Q: What does PBEsol give for AlHg2AgO4 in P2/c?
A: The incompressibility is 52 GPa.

Task: estimate the r2SCAN result for Al3Ir8Fe3Li2 in Pm-3m.
Answer: density ρ 14.27 g/cc, energy relative to competing phases 36 meV per atom, cohesive energy 5.83 eV atom⁻¹ and N(E_F) 0.38 per eV per atom

Q: What does a learned potential, on a structure that the potential relaxed and DFT didn't give for Ba6AuIn4P7 in P1?
A: The volume of the MLFF-optimized structure without DFT optimization is 29.60 Å^3/atom, the formation energy from a machine-learning potential on its own relaxed structure without DFT relaxation is -0.867 eV atom⁻¹ and the MLIP energy above competing phases (MLIP-relaxed structure, no DFT relaxation) is 88 meV per atom.

Task: estimate the r2SCAN result for the (001) surface of Rh3Pb3Bi4 in I4/mcm (slab: large).
Answer: hydrogen adsorption energy calculated with the r²SCAN functional 0.25 eV, DFT-r2SCAN CO adsorption energy -0.18 eV and r²SCAN adsorption energy difference ΔE_H − ΔE_CO 0.43 eV